Calculated properties

[r²SCAN] Ag2 Au2 Sr1 (I4/mmm, No. 139), (100) surface, 6.2 Å film: WF = 3.50 eV
[r²SCAN+SOC] Ga2 Ru1 Sc6 (P-62m, No. 189), (10-10) surface, 13.2 Å film: WF = 3.31 eV
[r²SCAN] Mg4 Zn3 (P63/m, No. 176), (0001) surface, 9.2 Å film: WF = 3.89 eV
[HSE] Ag1 Cu4 (P4/nmm, No. 129), (110) surface, 7.6 Å film: WF = 4.35 eV
[HISS] LaRu (P63/mmc), (11-20) surface, 7.3 Å film: WF = 3.17 eV
[r²SCAN] Al2 Ca3 Ge4 (C2/m, No. 12), (010) surface, 4.1 Å film: WF = 3.57 eV
[LDA] Ag5 Zr1 (P4/mmm, No. 123), (110) surface, 8.3 Å film: WF = 4.08 eV
[r²SCAN] Ag3 Au2 Mg2 (C2/m, No. 12), (100) surface, 8.8 Å film: WF = 3.57 eV
[r²SCAN] As4 W5 (I4/m, No. 87), (110) surface, 20.3 Å film: WF = 4.13 eV
[r²SCAN+SOC] LaZnAl (C2/m), (110) surface, 7.9 Å film: WF = 3.16 eV
[BEEF-vdW] Mo6 Ta1 (R-3m, No. 166), (0001) surface, 12.7 Å film: WF = 4.23 eV
[HISS] YScIrNi (F-43m), (110) surface, 6.9 Å film: WF = 3.57 eV